First-principles data

Crystal & Space group & System & Functional & Result \\
\hline
YMgCuAg & F-43m & - & r2SCAN & unscreened Drude plasma energy 5.49 eV; lowest plasmon energy 11.40 eV; plasmonic quality factor −ε$_1$/ε$_2$ at 633 nm 1.5; solar absorptance at zero transmittance 32 %; VLT (10 nm film) 58 %; average imaginary part of the interband relative permittivity (800–2500 nm) 25 \\
WNi4Ru & F-43m & 99Ru Mössbauer spectrum & r2SCAN & δ(Ru) relative to metallic Ru -0.17 mm/s; e²qQ for Ru 0.00 mm/s \\
monoclinic Sn$_2$Se$_3$ & Cc & - & r2SCAN+rVV10 & m$_e$* 0.65 mₑ \\
HgC3NH4Cl2 & P-1 & - & r2SCAN+rVV10 & enthalpy of formation -0.29 eV atom⁻¹ \\
orthorhombic Pd$_6$PtAu$_3$ & Pbam & - & r2SCAN & spontaneous magnetization 0.11 T; spin polarisation P(E$_F$) -40 % \\
orthorhombic Ca$_3$Zn$_6$Ge$_5$ & Pmmn & - & r2SCAN & ρ × λ (worst axis) 77.4 ×10⁻¹⁶ Ω m² \\
Ti2VFe5B2 & P4/mbm & - & r2SCAN & spontaneous magnetization 0.057 T; spin polarisation P(E$_F$) -49 % \\
tetragonal HfZr$_2$TiN & P4/mmm & - & r2SCAN & reflectance at 450 nm 45 %; reflectance at 550 nm 49 %; reflectance at 633 nm 51 %; reflectance at 650 nm 52 % \\
Ba4Re6O19 & I23 & - & r2SCAN & interband contribution to ε$_2$ at 3 eV 1.0; interband contribution to ε$_2$ at 5 eV 2.2 \\
antiperovskite La$_3$PbC & - & - & r2SCAN & PDOS(E$_F$) of lanthanum 5d orbitals per eV per atom of La 0.64; PDOS(E$_F$) of lanthanum 4f orbitals per eV per atom of La 0.075; PDOS(E$_F$) of lead 6s orbitals per eV per atom of Pb 0.008; PDOS(E$_F$) of lead 6p orbitals per eV per atom of Pb 0.082; PDOS(E$_F$) of carbon 2p orbitals per eV per atom of C 0.14 \\
hexagonal Sc$_3$AuAl$_3$Si$_2$ & P$\bar{6}$2m & - & r2SCAN & principal EFG component V$_{zz}$ at the Sc site 0.66 ×10²¹ V/m²; Sc quadrupolar asymmetry parameter η$_Q$ 0.44; magnitude of the Sc quadrupole coupling constant 3.51 MHz; highest-frequency Sc NQR line 0.736 MHz; principal EFG component V$_{zz}$ at the Al site -0.50 ×10²¹ V/m²; Al quadrupolar asymmetry parameter η$_Q$ 0.02 \\
tetragonal NpBr$_4$F & I4/m & - & r2SCAN+rVV10 & enthalpy of formation -1.77 eV atom⁻¹ \\
CaPd5 & P6/mmm & - & r2SCAN & absorption cross section per unit volume of a small sphere in water from 400 to 700 nm 20 μm²/μm³; absorption cross section per unit volume of a small sphere in water from 700 to 1350 nm 3.9 μm²/μm³ \\
perovskite MnSnO$_3$ & Pnma & - & r2SCAN+U & K/G 2.18; longitudinal wave speed c$_L$ 6.77 km s⁻¹; transverse speed of sound 3.61 km s⁻¹; mean sound velocity v$_m$ 4.03 km s⁻¹; T$_{Debye}$ 532 K; amorphous limit of the lattice thermal conductivity 1.5 W/(m K) \\
orthorhombic SrPd$_2$In$_2$ & Pnma & - & r2SCAN & electron occupation of the 4d subshell per palladium atom 9.4; palladium 4d band centre (filled states only, Fermi level at zero) -2.97 eV; electron occupation of the 5s subshell per indium atom 1.3; indium 5s band centre (filled states only, Fermi level at zero) -5.59 eV; electron occupation of the 5p subshell per indium atom 2.2; indium 5p band centre (filled states only, Fermi level at zero) -2.53 eV \\
orthorhombic TiMn$_5$Rh$_6$ & Cmmm & - & r2SCAN & spontaneous magnetization 1.52 T; spin polarisation P(E$_F$) 59 % \\
monoclinic Cs$_2$KCu$_2$Br$_6$ & C2/m & - & r2SCAN+rVV10 & average volume per atom 35.7 Å³ per atom \\
cubic TaFeNiAl & F$\bar{4}$3m & - & r2SCAN & plasma frequency ω$_p$ 2.02 eV; Fermi velocity v$_F$ (rms) 3.30 ×10⁵ m/s; product of electrical resistivity ρ and carrier mean free path λ 40.9 ×10⁻¹⁶ Ω m²; spin polarization of the current 99 % \\
hexagonal GdNi$_4$B & P6/mmm & - & r2SCAN & real dielectric function ε$_1$(633 nm) -4.7; imaginary part of the dielectric function at 633 nm 25 \\
orthorhombic MnFe & Pmma & - & r2SCAN & interband contribution to ε$_2$ at 0.5 eV 71; interband contribution to ε$_2$ at 0.75 eV 60; interband contribution to ε$_2$ at 1 eV 53; interband contribution to ε$_2$ at 1.25 eV 34; interband contribution to ε$_2$ at 1.5 eV 23; interband contribution to ε$_2$ at 2 eV 24 \\
tetragonal MnRhGa$_2$ & P4/mmm & - & r2SCAN & PDOS(E$_F$) of manganese 3d orbitals per eV per atom of Mn 0.65; PDOS(E$_F$) of rhodium 4d orbitals per eV per atom of Rh 0.50; PDOS(E$_F$) of gallium 4s orbitals per eV per atom of Ga 0.057; PDOS(E$_F$) of gallium 4p orbitals per eV per atom of Ga 0.19 \\
Ca3Ni2Zn2P4 & P-3m1 & - & r2SCAN & electron occupation of the 3d subshell per nickel atom 9.0; nickel 3d band centre (filled states only, Fermi level at zero) -1.58 eV; electron occupation of the 3d subshell per zinc atom 10; zinc 3d band centre (filled states only, Fermi level at zero) -7.33 eV; electron occupation of the 3p subshell per phosphorus atom 4.6; phosphorus 3p band centre (filled states only, Fermi level at zero) -3.01 eV \\
cubic FeIrAl$_2$ & Fm$\bar{3}$m & - & r2SCAN & unscreened Drude plasma energy 3.99 eV; lowest plasmon energy 22.83 eV; plasmonic quality factor −ε$_1$/ε$_2$ at 633 nm 0.08; solar absorptance at zero transmittance 44 %; VLT (10 nm film) 30 %; average imaginary part of the interband relative permittivity (800–2500 nm) 29 \\
tetragonal Sr$_2$CaPd$_4$Sn$_3$ & P$\bar{4}$m2 & - & r2SCAN & calculated bandgap 0.00 eV \\